Computed values

According to DFT-HSE06, YGe(001) (#141) (5.3 Å thick film) (remark: doubtful: it includes the strain energy of another functional's geometry) has a surface energy of 0.97 J/m².
According to DFT-HSE06, PdNi₂CoZr₂Ge₃ (#38) has a volume of 14.6 Å³ per atom.